## KRbTe5 (Cm, #8)
N12 results
remark: without LO-TO splitting
top zone-centre optical mode: 160 cm^-1